Computed values

* monoclinic HfO$_2$, vanadium substitutional on hafnium, spin-polarized, total moment 0 μB at charge state +1 and 1 μB at charge state 0: DD-r²SCAN (remark: such values missed their lab check) relaxation energy (charge +1, from the geometry of charge 0) 1.04 eV, Huang Rhys factor (charge +1, from the geometry of charge 0) 30, effective phonon energy (charge +1, along the +1/0 configuration coordinate) 29 meV, relaxation energy (charge 0, from the geometry of charge +1) 1.27 eV, Huang Rhys factor (charge 0, from the geometry of charge +1) 39, effective phonon energy (charge 0, along the +1/0 configuration coordinate) 28 meV
* InGaZnO4 (space group P2/m), Pt on Ga's site, with its cations ordered, net spin 1 μB at charge +2 and 0 μB at charge +1: DD-r²SCAN (remark: such values missed their lab check) relaxation energy (charge +2, from the geometry of charge +1) 0.94 eV, Huang Rhys factor (charge +2, from the geometry of charge +1) 30, effective phonon energy (charge +2, along the +2/+1 configuration coordinate) 26 meV, relaxation energy (charge +1, from the geometry of charge +2) 1.07 eV, Huang Rhys factor (charge +1, from the geometry of charge +2) 33, effective phonon energy (charge +1, along the +2/+1 configuration coordinate) 28 meV
* diamond cubic Si (space group Fd-3m), N on Si's site next to a vacancy of Si, net spin 0 μB at charge +1 and 1 μB at charge 0: DFT-r2SCAN (remark: such values missed their lab check) relaxation energy (charge +1, from the geometry of charge 0) 0.12 eV, Huang Rhys factor (charge +1, from the geometry of charge 0) 10, effective phonon energy (charge +1, along the +1/0 configuration coordinate) 12 meV, relaxation energy (charge 0, from the geometry of charge +1) 0.17 eV, Huang Rhys factor (charge 0, from the geometry of charge +1) 13, effective phonon energy (charge 0, along the +1/0 configuration coordinate) 13 meV
* C (space group Fd-3m), Ru on C's site, net spin 1 μB at charge +1 and 0 μB at charge 0: HISS (remark: such values missed their lab check) relaxation energy (charge +1, from the geometry of charge 0) 0.05 eV, Huang Rhys factor (charge +1, from the geometry of charge 0) 0.48, effective phonon energy (charge +1, along the +1/0 configuration coordinate) 101 meV, relaxation energy (charge 0, from the geometry of charge +1) 0.05 eV, Huang Rhys factor (charge 0, from the geometry of charge +1) 0.51, effective phonon energy (charge 0, along the +1/0 configuration coordinate) 107 meV
* α-Al$_2$O$_3$, gallium substitutional on aluminum, spin-polarized, total moment 1 μB at charge state +1 and 0 μB at charge state 0: HISS (remark: from an extrapolated curve; such values missed their lab check) relaxation energy (charge +1, from the geometry of charge 0) 1.48 eV, Huang Rhys factor (charge +1, from the geometry of charge 0) 26
* 4H-SiC (space group P63mc), Re on Si's site, on the hexagonal site of Si, net spin 1 μB at charge 0 and 0 μB at charge -1: DD-r²SCAN (remark: such values missed their lab check) relaxation energy (charge 0, from the geometry of charge -1) 0.24 eV, Huang Rhys factor (charge 0, from the geometry of charge -1) 4.3, effective phonon energy (charge 0, along the 0/-1 configuration coordinate) 43 meV, relaxation energy (charge -1, from the geometry of charge 0) 0.23 eV, Huang Rhys factor (charge -1, from the geometry of charge 0) 4.1, effective phonon energy (charge -1, along the 0/-1 configuration coordinate) 42 meV
* low quartz (SiO$_2$), osmium substitutional on silicon, total magnetic moment 2 μB for q = 0 and 3 μB for q = -1, metastable configuration at q = 0: DD-r²SCAN (remark: a lower electronic state was found; such values missed their lab check) relaxation energy (charge 0, from the geometry of charge -1) 1.47 eV, Huang Rhys factor (charge 0, from the geometry of charge -1) 39, effective phonon energy (charge 0, along the 0/-1 configuration coordinate) 31 meV, relaxation energy (charge -1, from the geometry of charge 0) 1.53 eV, Huang Rhys factor (charge -1, from the geometry of charge 0) 39, effective phonon energy (charge -1, along the 0/-1 configuration coordinate) 33 meV
* GaN, iridium interstitial, total magnetic moment 0 μB for q = +3 and 1 μB for q = +2, metastable configuration at q = +2: DD-r²SCAN (remark: one charge is never the lowest (negative U); such values missed their lab check) relaxation energy (charge +3, from the geometry of charge +2) 1.13 eV, Huang Rhys factor (charge +3, from the geometry of charge +2) 32, effective phonon energy (charge +3, along the +3/+2 configuration coordinate) 32 meV, relaxation energy (charge +2, from the geometry of charge +3) 1.03 eV, Huang Rhys factor (charge +2, from the geometry of charge +3) 32, effective phonon energy (charge +2, along the +3/+2 configuration coordinate) 29 meV
* Ge, substitutional silver, spin-polarized, total moment 1 μB at charge state -2 and 0 μB at charge state -3: DFT-r2SCAN (remark: one charge would lose its carrier to a band; such values missed their lab check) relaxation energy (charge -2, from the geometry of charge -3) 0.05 eV, Huang Rhys factor (charge -2, from the geometry of charge -3) 4.6, effective phonon energy (charge -2, along the -2/-3 configuration coordinate) 11 meV, relaxation energy (charge -3, from the geometry of charge -2) 0.06 eV, Huang Rhys factor (charge -3, from the geometry of charge -2) 5.3, effective phonon energy (charge -3, along the -2/-3 configuration coordinate) 12 meV
* zinc-blende Si$_{0.5}$Ge$_{0.5}$, carbon interstitial, ordered alloy, total magnetic moment 0 μB for q = 0 and 1 μB for q = -1: DD-r²SCAN (remark: such values missed their lab check) relaxation energy (charge 0, from the geometry of charge -1) 0.15 eV, Huang Rhys factor (charge 0, from the geometry of charge -1) 9.8, effective phonon energy (charge 0, along the 0/-1 configuration coordinate) 16 meV, relaxation energy (charge -1, from the geometry of charge 0) 0.06 eV, Huang Rhys factor (charge -1, from the geometry of charge 0) 5.0, effective phonon energy (charge -1, along the 0/-1 configuration coordinate) 12 meV
* A-type La$_2$O$_3$, zinc substitutional on lanthanum, spin-polarized, total moment 3 μB at charge state +2 and 2 μB at charge state +1: DFT-r2SCAN (remark: the same atoms are lower as another defect; the spin is unsure; one charge would lose its carrier to a band; from an extrapolated curve; such values missed their lab check) relaxation energy (charge +2, from the geometry of charge +1) 0.46 eV
* β-Si$_3$N$_4$ (space group P6$_3$/m, hexagonal), nitrogen on the silicon site, spin-polarized, total moment 1 μB at charge state +2 and 0 μB at charge state +1: DFT-r2SCAN (remark: a lower electronic state was found; one charge would lose its carrier to a band; from an extrapolated curve; such values missed their lab check) relaxation energy (charge +2, from the geometry of charge +1) 1.71 eV